- bare (100) face of TiN, surface Ti atom (bonded to 5 N, and to S of the adsorbate; level with the adsorbate-free surface's top heavy atom; one of 2 alike) beside the adsorbed product of the step H2S → SH* + H* (H2S dissociates at a bond to H), surface concentration Γ = 0.86 nm⁻²: r2SCAN ΔSCF on r2SCAN+rVV10 geometries (remark: its lab check passed, but had no case like this; its calibration, in a metal, may not carry over; the product may have lower forms) Ti 2p3/2 core-level binding energy relative to EF (calibrated against one experimental peak) 455.04 eV
- chlorinated rutile TiO2(110), with 2.6 terminal Cl and 2.6 bridging Cl per nm², surface Ti atom (bonded to 5 O, and to F of the adsorbate; 2.2 Å below the adsorbate-free surface's top heavy atom) beside reacted F2 (split into 2 × F (on Ti)), surface concentration Γ = 0.87 nm⁻²: PBEsol ΔSCF on r2SCAN+rVV10 geometries (remark: its lab check passed, but had no case like this; its calibration, in a metal, may not carry over; other products may be lower; less sure, as electrons probably drifted into a level that the hole pulls down; less sure for a transition metal in a compound) Ti 2p3/2 core-level binding energy (CLBE, from the surface's pre-adsorption vacuum level, aligned to one measured peak) 464.23 eV